transition-state theory on HSE06-D3(BJ)//r2SCAN+rVV10 gives the reaction Si-H* + SiH4 → Si-SiH3* + H2 (ligand exchange on a hydrogen-ended surface) on Si(100)-(2×1), with one H on each dimer atom (1.18 nm² cell) (remark: not checked against measurements) a log10 of the gas-surface reaction rate per available site (s⁻¹) at a reactant partial pressure of 1 Torr and 100 °C of -26.4, a log10 of the gas-surface reaction rate per available site (s⁻¹) at a reactant partial pressure of 1 Torr and 200 °C of -20.1, a log10 of the gas-surface reaction rate per available site (s⁻¹) at a reactant partial pressure of 1 Torr and 300 °C of -16.0, a log10 of the gas-surface reaction rate per available site (s⁻¹) at a reactant partial pressure of 1 Torr and 400 °C of -13.1, a lg(k/s⁻¹) for passage over the barrier from the adsorbed state at 100 °C of -21.0 and a lg(k/s⁻¹) for passage over the barrier from the adsorbed state at 200 °C of -14.0.